First-principles data

## In-Ga-Zn oxide (amorphous, 1:1:4 metal atomic ratio), O atom (bonded to 4 Zn; 3.61 Å from the defect) at interstitial H (charge -1; as a hydroxyl; nearest metals Zn at 2.3 Å, Zn at 2.5 Å, Zn at 2.5 Å, Zn at 2.6 Å and Ga at 2.9 Å)
HSE06 on r2SCAN geometries results
remark: such values missed their lab check; a learned potential made the glass; it may ionize in a larger cell; metals trap two of the electrons, and in HSE06 such forms are almost never as stable as charge +1; includes a lasting rearrangement of the glass
¹⁷O C_Q: -1.69 MHz

## In-Ga-Zn oxide (amorphous, 3:2:1 metal atomic ratio), O atom (bonded to 2 In and 1 Ga; 2.82 Å from the defect) at interstitial H (charge -1; as H on metal; nearest metals Zn at 1.7 Å, In at 1.8 Å, In at 2.6 Å, In at 3.3 Å and Ga at 3.7 Å)
LAK on r2SCAN geometries results
remark: such values missed their lab check; a learned potential made the glass; usually not the lowest form at this charge
¹⁷O C_Q: 4.46 MHz

## a-GaZnO (Ga:Zn = 2:1), O atom (bonded to 3 Ga; 3.22 Å from the defect) at an O vacancy (charge 0; the missing O was bonded to 3 Ga; nearest metals Ga at 1.6 Å, Ga at 1.7 Å, Zn at 3.4 Å, Zn at 3.4 Å and Ga at 3.5 Å)
LAK on r2SCAN geometries results
remark: such values missed their lab check; a learned potential made the glass; includes a lasting rearrangement of the glass
¹⁷O C_Q: 5.59 MHz

## InGaZnO4 in a low-density amorphous state at 4.75 g/cm³, O atom (bonded to 2 Ga and 1 Zn; 3.58 Å from the defect) at interstitial H (charge +1; as a hydroxyl; nearest metals Ga at 2.4 Å, Zn at 2.6 Å, In at 2.7 Å, Ga at 3.2 Å and Zn at 3.3 Å)
r2SCAN results
remark: such values missed their lab check; a learned potential made the glass; includes a lasting rearrangement of the glass; the sign means little, as η is near 1
¹⁷O C_Q: 4.50 MHz
electric-field-gradient (EFG) asymmetry η: 0.91

## In-Ga-Zn oxide (amorphous, 2:3:1 metal atomic ratio), O atom (bonded to 3 Ga; 2.81 Å from the defect) at an O vacancy holding one H (charge +1; as H on metal; the missing O was bonded to 2 In and 2 Ga; nearest metals Ga at 1.9 Å, Ga at 2.2 Å, In at 2.4 Å, In at 2.4 Å and Zn at 3.5 Å)
r2SCAN results
remark: such values missed their lab check; a learned potential made the glass; the sign means little, as η is near 1
¹⁷O C_Q: 4.51 MHz
electric-field-gradient (EFG) asymmetry η: 0.91

## a-InZnO (In:Zn = 5:1), O atom (bonded to 3 In and 1 Zn; 2.93 Å from the defect) at an O vacancy holding two H (charge +2; as one H on metal and a hydroxyl; the missing O was bonded to 2 In and 1 Zn; nearest metals Zn at 1.8 Å, In at 2.2 Å, In at 2.5 Å, In at 3.4 Å and In at 3.4 Å)
r2SCAN results
remark: such values missed their lab check; a learned potential made the glass
¹⁷O C_Q: -1.62 MHz
electric-field-gradient (EFG) asymmetry η: 0.71

## In-Ga-Zn oxide (amorphous, 5:1:6 metal atomic ratio), O atom (bonded to 3 In; 2.58 Å from the defect) at interstitial H (charge +1; as a hydroxyl; nearest metals Zn at 2.4 Å, Ga at 2.5 Å, In at 2.7 Å, In at 2.7 Å and In at 3.0 Å)
LAK on r2SCAN geometries results
remark: such values missed their lab check; a learned potential made the glass; includes a lasting rearrangement of the glass
¹⁷O C_Q: 3.87 MHz

## amorphous In-Ga oxide (In:Ga = 1:1), O atom (bonded to 1 In and 2 Ga; 3.60 Å from the defect) at interstitial H (charge -1; as H on metal; nearest metals In at 1.8 Å, Ga at 2.9 Å, Ga at 3.0 Å, Ga at 3.2 Å and Ga at 3.3 Å)
r2SCAN results
remark: such values missed their lab check; a learned potential made the glass; usually not the lowest form at this charge
¹⁷O C_Q: 5.51 MHz
electric-field-gradient (EFG) asymmetry η: 0.28

## In-Ga-Zn oxide (amorphous, 1:4:1 metal atomic ratio), O atom (bonded to 3 Ga at 1.88 to 1.95 Å), defect-free, quenched sample 3
r2SCAN with semicore states results
remark: such values missed their lab check; a learned potential made the glass
¹⁷O C_Q: 4.50 MHz

## amorphous In-Ga-Zn oxide (In:Ga:Zn = 10:1:1), O atom (bonded to 4 In; 3.44 Å from the defect) at an O vacancy (charge 0; the missing O was bonded to 2 In and 1 Ga; nearest metals In at 1.7 Å, Ga at 1.8 Å, In at 2.6 Å, Zn at 3.7 Å and Ga at 3.8 Å)
LAK on r2SCAN geometries results
remark: such values missed their lab check; a learned potential made the glass; the sign means little, as η is near 1
¹⁷O C_Q: 2.46 MHz

## a-InZnO (In:Zn = 1:1), O atom (bonded to 4 In at 2.12 to 2.45 Å), defect-free, quenched sample 5
LAK on r2SCAN geometries results
remark: such values missed their lab check; a learned potential made the glass
¹⁷O C_Q: -1.40 MHz

## a-InGaO (In:Ga = 1:2), O atom (bonded to 2 In and 2 Ga at 1.90 to 2.36 Å), defect-free, quenched sample 6
LAK on r2SCAN geometries results
remark: such values missed their lab check; a learned potential made the glass
¹⁷O C_Q: 1.91 MHz

## In-Ga-Zn oxide (amorphous, 3:1:1 metal atomic ratio), O atom (bonded to 4 In; 3.69 Å from the defect) at an O vacancy (charge +2; the missing O was bonded to 4 In; nearest metals In at 2.2 Å, In at 2.6 Å, In at 2.7 Å, In at 3.1 Å and In at 3.6 Å)
LAK on r2SCAN geometries results
remark: such values missed their lab check; a learned potential made the glass
¹⁷O C_Q: -1.62 MHz

## In-Ga-Zn oxide (amorphous, 1:1:2 metal atomic ratio), O atom (bonded to 2 In and 1 Zn; 3.36 Å from the defect) at an O vacancy holding one H (charge -1; as H on metal; the missing O was bonded to 2 In and 2 Zn; nearest metals Zn at 1.9 Å, In at 2.1 Å, Zn at 2.7 Å, In at 3.0 Å and Ga at 3.2 Å)
r2SCAN results
remark: such values missed their lab check; a learned potential made the glass; metals trap two of the electrons, and in HSE06 such forms are almost never as stable as charge +1
¹⁷O C_Q: 4.41 MHz
electric-field-gradient (EFG) asymmetry η: 0.20

## In-Ga-Zn oxide (amorphous, 2:1:2 metal atomic ratio), O atom (of a hydroxyl; neighbours Zn at 1.95 Å (which has 4 O), Zn at 1.99 Å (4 O), Zn at 2.10 Å (4 O); H at 1.023 and 2.28 Å; 1.02 Å from the defect) at two interstitial H from a split H2 (charge 0; as one H on metal and a hydroxyl; the metals nearest to either H are In at 1.9 Å, Zn at 2.4 Å, Zn at 2.4 Å, Zn at 2.5 Å and Zn at 2.5 Å)
LAK on r2SCAN geometries results
remark: such values missed their lab check; a learned potential made the glass
¹⁷O C_Q: -2.96 MHz
electric-field-gradient (EFG) asymmetry η: 0.54

## a-GaZnO (Ga:Zn = 1:2), O atom (bonded to 1 Ga and 3 Zn; 2.69 Å from the defect) at interstitial H (charge -1; as H on metal; nearest metals Zn at 1.6 Å, Zn at 2.0 Å, Zn at 2.4 Å, Ga at 2.5 Å and Ga at 2.9 Å)
r2SCAN results
remark: such values missed their lab check; a learned potential made the glass; usually not the lowest form at this charge; includes a lasting rearrangement of the glass
¹⁷O C_Q: -2.38 MHz
electric-field-gradient (EFG) asymmetry η: 0.43